Simulation summary

Calculations on triclinic AsCl2Br in P1, #1 (under 4 GPa) with DFT (LDA) (remark: without LO-TO splitting) yield a top zone-centre optical mode of 328 cm-1.